Simulation summary

With TASK, we obtain for monoclinic Zn4SSe2Te (Cm, no. 8) a hole mass (harmonic mean over directions) of 0.358 m_e.
Calculations on Zr2SnSiO8 (I-4m2) with DFT-PBEsol yield a hole mass (harmonic mean over directions) of 2.916 m_e.
With WC, we obtain for trigonal GeBi3SbS7 (P3m1, no. 156) ((0001) biaxial strain, ε = -1%) a hole mass (harmonic mean over directions) of 0.400 m_e.
With PW91, we obtain for rhombohedral GeSi4C5 (R3m, no. 160) a hole mass (harmonic mean over directions) of 0.598 m_e.
With DFT (r2SCAN), we obtain for trigonal GeC (P3m1, no. 156) a hole mass (harmonic mean over directions) of 0.437 m_e.
Calculations on sinoite (Si2N2O) ((001) biaxial strain, ε = +0.5%) with DFT-PBE yield a hole mass (harmonic mean over directions) of 2.196 m_e, an energy relative to the unstrained cell of 0.617 meV/atom and a mean in-plane stress, positive in tension of 1.724 GPa.
Calculations on orthorhombic Pb2SSe (Amm2, no. 38) with optB88-vdW yield a hole mass (harmonic mean over directions) of 0.284 m_e.
Calculations on hexagonal Gd2O3 (P-3m1, no. 164) with DFT (r2SCAN) yield a hole mass (harmonic mean over directions) of 1.014 m_e and a largest spin moment on one atom of 6.752 μB.
Calculations on tetragonal Hf2CaBaO6 (P4/mmm, no. 123) with DFT-PBEsol (remark: doubtful) yield a hole mass (harmonic mean over directions) of 1.226 m_e.
Calculations on rhombohedral CdPbS2 (R3m, no. 160) with PW91 yield a hole mass (harmonic mean over directions) of 0.980 m_e.
Calculations on rhombohedral AlScYLaO6 (R3, no. 146) ((10-10) biaxial strain, ε = +2.4%) with DFT-PBE (remark: doubtful) yield a hole mass (harmonic mean over directions) of 1.831 m_e.
Calculations on tetragonal TeI2 (P4_2/mnm, no. 136) with r2SCAN+D3(BJ) yield a hole mass (harmonic mean over directions) of 0.851 m_e.
With DFT-PBE, we obtain for orthorhombic CdAu4K2S4 (Ibam, no. 72) ((010) biaxial strain, ε = +1.5%) a hole mass (harmonic mean over directions) of 1.583 m_e.
Calculations on NaLaTa2O7 (P4/mmm) with DFT-PBEsol yield a hole mass (harmonic mean over directions) of 1.020 m_e.
Calculations on cubic TaNaO3 (under an applied pressure of 4 GPa) with DFT-PBE (remark: doubtful) yield a hole mass (harmonic mean over directions) of 1.529 m_e.
With DFT-PBEsol, we obtain for trigonal GaCaGeH (P3m1, no. 156) (remark: doubtful: the gap is so narrow that the bands may be inverted) a hole mass (harmonic mean over directions) of 0.302 m_e.